With PBEsol, we obtain for Cl substituting for B in YB₂C₂ in P4/mbm (1 out of 16) (remark: doubtful: a label or description may not fit the structure that was computed) an average bond length at the dopant site (3 nearest neighbors) of 2.200 Å.
Calculations on I substituting for S (site 1 of 2) in In3GaSe2S2 in P3m1 (25% I) with PBE+D3(BJ) yield an average bond length at the dopant site (3 nearest neighbors) of 3.086 Å and a volumetric strain based on volume per atom of 2.374 %.
Calculations on P substituting for S (next to 3 W) in TaWS2Se2 in P3m1 (25% P) with r2SCAN+D3(BJ) yield an average bond length at the dopant site (3 nearest neighbors) of 2.295 Å and a volumetric strain based on volume per atom of -3.317 %.
With r2SCAN+D3(BJ), we obtain for P substituting for S in MoSSe in P6̄m2 (25% P doping) (remark: doubtful: the k-mesh, or the interpolation on it, may be too coarse) an average bond length at the dopant site (3 nearest neighbors) of 2.414 Å.
Calculations on I substituting for Te in a sheet of WTe₂ (1 out of 24) with PBEsol (remark: doubtful) yield an average bond length at the dopant site (3 nearest neighbors) of 2.784 Å.
With PBE, we obtain for S substituting for O in a sheet of H3OCl (1 in 4) an average bond length at the dopant site (3 nearest neighbors) of 1.426 Å.
Calculations on I substituting for Se (site 1 of 3) in Ga4Se3S in P3m1 (16.7% I) with PBE+D3(BJ) yield an average bond length at the dopant site (3 nearest neighbors) of 2.893 Å and a volumetric strain based on volume per atom of 1.611 %.
With PBEsol, we obtain for Sb at a substitutional site in a sheet of As (1 out of 32) an average bond length at the dopant site (3 nearest neighbors) of 2.681 Å.